Calculated properties

polar orthorhombic (Pca21) ZrO<sub>2</sub> with Ba on 6.25% of the cation sites and Ta on 12.5% of the cation sites, stress-free, one quasi-random Zr26Ta4Ba2O64 cell, single domain, axis 1 the long one and 3 along the polarization as counted from fluorite by DFT (PBEsol) (remark: not checked against measurements) -> elastic constant C<sub>44</sub> 77 GPa, elastic constant C<sub>55</sub> 73 GPa, elastic constant C<sub>66</sub> 99 GPa
rutile MgF<sub>2</sub>, Ru<sub>i</sub> center by HSE06 hybrid DFT (remark: a lower state may be missing; less sure for a partly filled d or f shell; the host's gap may be too narrow; this method missed its lab check) -> triple donor level (2+/3+) above E<sub>v</sub> 2.97 eV, triple donor level (2+/3+) below E<sub>c</sub> 6.50 eV, double donor level (1+/2+) above E<sub>v</sub> 5.12 eV, double donor level (1+/2+) below E<sub>c</sub> 4.35 eV, donor level (0/1+) above E<sub>v</sub> 6.91 eV, donor level (0/1+) below E<sub>c</sub> 2.55 eV
near-interfacial V_O center in the Al<sub>2</sub>O<sub>3</sub> (amorphous)/β-Ga<sub>2</sub>O<sub>3</sub>(-201) stack, 1.4 Å into the amorphous Al2O3 from interface 1 by TASK (remark: one site in one model; a metastable level in HSE06; the same calculation in HSE06 missed its lab check) -> E(+1/0) − E<sub>V</sub>(β-Ga<sub>2</sub>O<sub>3</sub>) 2.89 eV
ZrSi2 (space group Cmcm), antisite disorder, long-range order parameter 0.76, where 1 is ordered and 0 random, atoms at rest, averaged over directions by PBEsol + Kubo-Greenwood (remark: not checked against measurements; the lattice partly rebuilt itself on relaxing) -> residual resistivity ρ<sub>0</sub> 195 μΩ cm
sublimation La2(OtBu)2(C5H5)4(s) → La2(OtBu)2(C5H5)4(g), molecular crystal, space group P21/c, 2 formula units per primitive cell, hypothetical packing copied from the Er analogue by PBE0-D4//rev-vdW-DF2 (remark: the same calculation in rev-vdW-DF2 missed its lab check on differences between like compounds) -> ΔE<sub>sub</sub> (static, no vibrations) 148.1 kJ/mol, molar enthalpy of sublimation at T = 298 K 143.3 kJ/mol, D4 vdW part of the vibrationless sublimation energy 158.2 kJ/mol
Si<sub>0.5</sub>Ge<sub>0.5</sub>(100) with an Si-OH and an Ge-H end to every dimer, on alternate sides of the row, etch step (*GeH)(*Si)2Si(OH) + HF(g) → (*GeH)(*Si)SiF(OH) + *SiH (HF breaking the Si-Si back bond), at a site where one Si atom starts bonded to O at 1.66, Si at 2.35, Si at 2.37, Ge at 2.47 Å, 1.22 nm² cell by ωB97M-V//r²SCAN+rVV10 (remark: r2SCAN+rVV10 missed its lab check on barriers; one random arrangement of the alloy) -> intrinsic activation energy (relative to the adsorbed reactant) 1.86 eV, energy of the transition state relative to the isolated reactants 1.21 eV, activation barrier in the reverse direction 2.31 eV
reaction Al(C2H5)2(dmap)* → Al(C2H5)2* + dmap* on Al-terminated θ-CuAl2(001), dmap: 1-dimethylamino-2-propoxide by harmonic transition-state theory on r²SCAN+rVV10//rev-vdW-DF2 (remark: the same calculation in rev-vdW-DF2 missed its lab check on barriers; no saddle, and the path may rise further) -> log10(k<sub>1</sub>/s⁻¹), forward step, T = 200 °C 5.2, log10(k<sub>1</sub>/s⁻¹), forward step, T = 300 °C 6.7, log10(k<sub>1</sub>/s⁻¹), forward step, T = 400 °C 7.8, log10 of the backward rate constant in site⁻¹ s⁻¹ at 300 °C and unit coverages 6.3, log10 of the reactive uptake coefficient per gas-surface collision at T = 300 °C 0.0
CH<sub>3</sub>CH<sub>2</sub>I* → CH<sub>3</sub>CHI* + H* on Mo(110) precovered with 10.7 F/nm², 1.12 nm² cell by harmonic transition-state theory on optB88-vdW//rev-vdW-DF2 (remark: the same calculation in rev-vdW-DF2 missed its lab check on clean surfaces' barriers; the layer has a lower arrangement that the search missed; the layer rearranges into a higher form than its reference, and a lower one may exist; any barrier to entering the layer is left out) -> log10 of the reactive uptake coefficient at 300 °C, excluding site blocking by the layer -5.6
the aqueous reaction SiHF2(SiH3) + NH2OH → SiHF2(ONH2) + SiH4, undissociated molecules at 1 mol/L in pure water, no explicit solvent by LC-ωPBE-D3(BJ)/SMD//B3LYP-D4 (remark: checked against only a few measurements) -> ΔG of reaction (25 °C) -100.9 kJ/mol
beta-Ga<sub>2</sub>O<sub>3</sub>, Nb<sub>Ga</sub> center, charge +1, spin 1/2, on the Ga site with 6 O at a mean 2.00 Å, about Cs symmetry, nucleus: Ga with 4 O at 1.82 to 1.85 Å, 3.35 Å from the atom with the most spin, mean of 2 alike by DD-PBE0 on HSE06 geometries (remark: the isotropic part lacks core polarization) -> A<sub>iso</sub>(⁶⁹Ga) 64.7 MHz, axial hyperfine coupling constant b of ⁶⁹Ga (with A∥ = a + 2b) 2.38 MHz
one N atom on suspended single-layer 1H-MoS<sub>2</sub> with one upper-face S replaced by O by transition-state theory on r²SCAN+rVV10 (remark: not checked against measurements; the atom probably desorbs more easily than it passes; rough, by a factor of ten or more; no tunnelling) -> log10 k in s⁻¹ for penetration from the landing site, arrival from above, 25 °C -14.7, log10 of the prefactor for crossing the barrier through the sheet in s⁻¹ (from where it lands from above, 25 °C) 12.0, log10 k in s⁻¹ for penetration from the landing site, arrival from above, 400 °C 0.3, log10 of the prefactor for crossing the barrier through the sheet in s⁻¹ (from where it lands from above, 400 °C) 12.1
hexagonal wurtzite ZnO(0001) surface hydroxylated with 5.6 bridge-bonded OH per nm², reaction OH* + H2O2 → OOH* + H2O (surface group's replacement), 1.08 nm² cell by HSE06-D3(BJ)//r²SCAN+rVV10 (remark: not checked against measurements; no saddle was found; the barrier from the intact adsorbed state is unknown; the polar slab has an unscreened field; the product isn't quite the equation's) -> overall activation energy, largest rise from any state to a later one, with desorption included 0.93 eV
amorphous gallium zinc oxide with an atomic Ga:Zn ratio of 2:1, Zn atom (bonded to 4 O; 3.73 Å from the defect) at interstitial H (charge -1; as H on metal; nearest metals Zn at 1.7 Å, Ga at 1.7 Å, Ga at 2.8 Å, Ga at 3.0 Å and Ga at 3.4 Å) by LAK on r²SCAN geometries (remark: such values missed their lab check; a learned potential made the glass; usually not the lowest form at this charge) -> ⁶⁷Zn NMR quadrupolar coupling parameter C_Q 15.7 MHz
Σ9 asymmetric tilt boundary about [1-10] in bcc Ta, with boundary planes (552) and (-1-12) by DFT (PBEsol) (remark: the same calculation in r2SCAN missed its lab check; may depend on the cell's size) -> grain boundary formation energy 1.402 J/m^2
amorphous Ga-Zn oxide (Ga:Zn = 5:1), O atom (bonded to 2 Ga and 1 Zn; 2.72 Å from the defect) at interstitial H (charge -1; as H on metal; nearest metals Ga at 1.5 Å, Zn at 2.1 Å, Ga at 2.5 Å, Ga at 2.8 Å and Ga at 2.9 Å) by r2SCAN meta-GGA (remark: such values missed their lab check; a learned potential made the glass; usually not the lowest form at this charge) -> electric quadrupole coupling constant C_Q of the O-17 nucleus 5.40 MHz, η (EFG) 0.16
silicon vacancy with 4 added hydrogen atoms near the interface of HfO<sub>2</sub> on silicon(001), 3.1 Å into the Si from interface 1, the upper (001) face of Si against HfO2 by HSE06 hybrid DFT (remark: one site in one model; not checked against measurements) -> E<sub>b</sub> relative to 4 isolated H atoms (E<sub>b</sub> > 0 if bound), E<sub>F</sub> at the conduction band minimum of Si 11.42 eV
monoclinic HfO<sub>2</sub>, Os<sub>Hf</sub> center, charge -1, spin 1/2, about C1 symmetry, nucleus: O with 3 Hf at 2.12 to 2.26 Å and 1 Os at 2.18 Å, 2.18 Å from the atom with the most spin by HSE06 hybrid DFT -> p-projected spin magnetization within the atom's PAW sphere 0.010 electrons
GaN, layered hexagonal, buckling suppressed by constraint, cation-site dopants Sr (12.5%) and Sn (12.5%), stress-free, one quasi-random Ga36Sr6Sn6N48 cell by HSE06 on r²SCAN+rVV10 geometries (remark: not checked against measurements) -> VBM position with the wurtzite VBM as zero, anion-aligned -0.20 eV, lowest unoccupied level relative to that of the wurtzite phase, aligned at the anions 0.01 eV
the gas-phase oxidative addition Ir(EtCp)(CO) + H2O → IrH(EtCp)(OH)(CO) by PBE0-D3(BJ)//ωB97X-D3(BJ) (remark: the same calculation in ωB97M-V missed its lab check on activation energies; strong spin-orbit coupling is left out) -> enthalpy of the singlet transition state relative to the separated reactants at 298 K -33.1 kJ/mol
ZnO (P63mc) at a doping level of 1.2×10²¹ cm⁻³ (2.78% substitution of Zn by Ti), periodic array of neutral dopants, at the undoped r2SCAN lattice, no spin-orbit coupling by HSE06 on r²SCAN geometries (remark: not checked against measurements; unreliable, as the coarse k-mesh may polarize the carriers falsely) -> minority-minus-majority spin splitting of the valence band maximum (VBM) 0.014 eV, conduction-band-edge spin splitting ΔE<sub>c</sub> (minority − majority) 0.099 eV
stibnite (Sb<sub>2</sub>S<sub>3</sub>), H<sub>S</sub> center, on the 4c site with 3 Sb neighbours at a mean 2.75 Å, with the pure elements as reservoirs by r²SCAN+rVV10 with HSE06 band edges (remark: not checked against measurements) -> formation energy with the Fermi level at midgap 1.28 eV, favoured charge state with the Fermi energy at the middle of the band gap 1 e
amorphous 1:4:1 indium-gallium-zinc oxide, O atom (bonded to 2 Ga and 1 Zn; to 2 Ga and 2 Zn without the defect; 2.70 Å from the defect) at interstitial H (charge -1; as H on metal; nearest metals In at 1.9 Å, Ga at 1.9 Å, Zn at 2.6 Å, Ga at 2.8 Å and Zn at 3.1 Å) by r2SCAN meta-GGA (remark: such values missed their lab check; a learned potential made the glass; usually not the lowest form at this charge; includes a lasting rearrangement of the glass) -> electric quadrupole coupling constant C_Q of the O-17 nucleus 5.31 MHz, η (EFG) 0.50
h-BN (space group P6<sub>3</sub>/mmc), C<sub>B</sub>-V<sub>N</sub> associate, at the measured lattice, charge 0, atom: B with 2 N at 1.46 to 1.53 Å and 1 B at 1.99 Å, 1.3 Å from the defect by r²SCAN ΔSCF (remark: such values missed their lab check, which had only other elements) -> B 1s core-level shift (CLS) referenced to the ideal bulk crystal -0.39 eV, B 1s BE shift due to initial-state effects, relative to the perfect lattice 0.44 eV, final-state relaxation contribution to the B 1s BE shift from the perfect-lattice value -0.83 eV
W on the Ru site at the coincidence interface between RuAl(110) and O-terminated α-quartz SiO<sub>2</sub>(0001), one solute atom per 1.26 nm², matched at 10:6 surface cells, rotated by 0°, SiO2 strained by 1.1% and -1% by RPBE (remark: the same calculation in r2SCAN missed its lab check; an idealized interface, with no sites tried inside the SiO2; the partner has distorted; the host has moments that may be an artifact; the interface was relaxed in a higher electronic state; the conductor would break within itself first; the fracture surfaces are metastable; the bare oxygen-rich face may have a lower form) -> Rice-Wang strengthening energy per solute atom (positive = strengthening, negative = embrittling), solute remaining on the RuAl surface 0.22 eV
the reaction Al(CH3)2* + ZrF4* → Al(CH3)2F* + ZrF3* on Al-terminated D023-ZrAl3(110) by r²SCAN+rVV10//rev-vdW-DF2 (remark: this method puts whole depositions too far uphill) -> reaction energy with each species adsorbed separately 0.43 eV
O2 adsorbed on Al-terminated NiAl(100) by detailed balance with unit sticking on rev-vdW-DF2 (remark: this method missed its lab check on binding energies; some starts fell apart, so it may be short-lived) -> log10(k<sub>des</sub>/s⁻¹) at 200 °C -25.1, log10(k<sub>des</sub>/s⁻¹) at 300 °C -18.0, log10(k<sub>des</sub>/s⁻¹) at 400 °C -13.0
gaseous InOCl, name: chlorooxoindium by binary-encounter-Bethe (BEB) theory on G0W0 levels//ωB97X-D3(BJ) (remark: not checked against measurements) -> position of the maximum in the electron ionisation cross-section 80 eV
polar orthorhombic (Pca21) Hf0.5Zr0.5O2 with C on 1.56% of the anion sites and compensating vacancies on 1.56% of the O sites, stress-free, one quasi-random Hf16Zr16CO62 cell by DFT-LDA (remark: not checked against measurements) -> orientationally averaged ε<sub>∞</sub> 5.49
Si diffusion along the Σ3 (110) twist grain boundary in bcc W by DFT (PBEsol) (remark: the same calculation in r2SCAN missed its lab check) -> energy of the segregated solute minus that at its most stable site in bulk W -0.27 eV
β-phase Si<sub>3</sub>N<sub>4</sub>(0001) functionalized with 6.0 OH nm⁻² and 6.0 NH nm⁻², one impact of a neutral 25 eV Ar atom, incident along the normal, aimed at a point 0.1 Å from the highest Si atom, on a line that passes 0.96 Å from O 1.2 Å above the top and 1.84 Å from H 1.1 Å above the top, slab at 0 K, at the moment of the greatest force on the projectile by r²SCAN molecular dynamics (remark: one trajectory, not a mean) -> force experienced by the projectile 19.0 eV/Å, projectile distance to the closest oxygen atom 1.75 Å, projectile depth below the topmost host atom (negative if above) -2.34 Å
amorphous indium gallium oxide with an atomic In:Ga ratio of 1:2, O atom (neighbours Ga at 1.91 Å (which has 4 O), Ga at 2.04 Å (5 O), In at 2.20 Å (6 O); 3.63 Å from the defect) at interstitial H (charge -1; as H on metal; nearest metals Ga at 1.7 Å, In at 2.1 Å, Ga at 2.5 Å, Ga at 3.1 Å and Ga at 3.4 Å) by r2SCAN meta-GGA (remark: such values missed their lab check; a learned potential made the glass; usually not the lowest form at this charge) -> electric quadrupole coupling constant C_Q of the O-17 nucleus 3.89 MHz, η (EFG) 0.58
amorphous MgAl2O4, one Ne atom by rev-vdW-DF2 on r²SCAN+rVV10 geometries (remark: not checked against measurements; a learned potential made the glass) -> binding energy at the deepest site in the host (free gas as zero, negative if bound, median across 5 cells) 0.45 eV